Simulation summary

In2PN (P-4m2) by MACE-MPA-0 (machine-learned potential) -> Hill shear modulus 26.40 GPa, polycrystalline Young's modulus (Hill) 71.06 GPa, C11 123.6 GPa, C12 48.66 GPa, C13 64.64 GPa, C33 91.89 GPa
TaZrCu (I4mm) by MACE-MPA-0 (machine-learned potential) -> Hill shear modulus 30.53 GPa, polycrystalline Young's modulus (Hill) 84.50 GPa, C11 166.9 GPa, C12 83.81 GPa, C13 111.7 GPa, C33 143.7 GPa
Al2AsBi (P3m1) by PBE (remark: doubtful: the k-mesh, or the interpolation on it, may be too coarse) -> Hill shear modulus 23.79 GPa, polycrystalline Young's modulus (Hill) 61.49 GPa, C11 81.08 GPa, C12 41.76 GPa, Poisson's ratio (Hill) 0.292, longitudinal sound velocity vl (polycrystalline) 4.028 km s⁻¹
ScAlP2 (P3m1) by PET-OMat-S (machine-learned potential) -> Hill shear modulus 15.01 GPa, polycrystalline Young's modulus (Hill) 41.90 GPa, C11 91.55 GPa, C12 48.15 GPa, C13 55.87 GPa, C33 104.6 GPa
TiMo3S8 (P-6m2) by GFN1-xTB (tight binding) (remark: doubtful: it relaxed to a cell whose proportions differ from the given one's by over 8%) -> Hill shear modulus 20.91 GPa, polycrystalline Young's modulus (Hill) 55.52 GPa, C11 143.7 GPa, C12 46.76 GPa, C13 13.32 GPa
InS (P63/mmc), in the unit cell of InSe by PET-OMat-S+D3(BJ) (machine-learned potential) -> Hill shear modulus 10.73 GPa, polycrystalline Young's modulus (Hill) 25.01 GPa, C11 52.97 GPa, C12 12.32 GPa, C13 3.78 GPa, C33 8.47 GPa
Mg2GeSiO6 (R3) by rigid-ion Morse (force field) -> Hill shear modulus 88.35 GPa, polycrystalline Young's modulus (Hill) 230.1 GPa, C11 382.3 GPa, C12 158.6 GPa, C13 88.74 GPa, C33 327.3 GPa
WMoSe2Te2 (P-6m2) by rev-vdW-DF2 -> Hill shear modulus 34.36 GPa, polycrystalline Young's modulus (Hill) 82.37 GPa, C11 157.4 GPa, C12 34.24 GPa, C13 11.97 GPa
AlNb2Mo3Co7 (R3m) by SevenNet-l3i5 (machine-learned potential) -> Hill shear modulus 74.57 GPa, polycrystalline Young's modulus (Hill) 203.4 GPa, C11 369.8 GPa, C12 205.6 GPa, C13 182.3 GPa, C33 358.4 GPa
Pt7Cu3 (C2) by PET-OMat-S (machine-learned potential) -> Hill shear modulus 57.74 GPa, polycrystalline Young's modulus (Hill) 158.8 GPa
CaZn2PSb (P3m1) by PET-MAD-S 1.6 (machine-learned potential) -> Hill shear modulus 30.88 GPa, polycrystalline Young's modulus (Hill) 78.54 GPa, C11 110.1 GPa, C12 34.39 GPa, C13 31.74 GPa, C33 100.6 GPa
Ca3PbSe (Pm-3m), P = 1 GPa by PET-OMAD-S (machine-learned potential) -> Hill shear modulus 23.69 GPa, polycrystalline Young's modulus (Hill) 58.93 GPa, C11 97.00 GPa, C12 9.00 GPa, C44 15.24 GPa, Poisson's ratio (Hill) 0.244